r2SCAN+rVV10 run on wz-GaN:Be,Sn with 8.33% Be and 8.33% Sn as percentages of all cation sites, σ = 0, monodomain, single SQS configuration, Ga40Be4Sn4N48 (remark: this method missed its lab check) finished: d33 = 2.9 pm/V, d31 = -1.5 pm/V, d15 = -3.2 pm/V, effective thin-film piezoelectric constant d33,f, clamped in plane, along c = 2.15 pm/V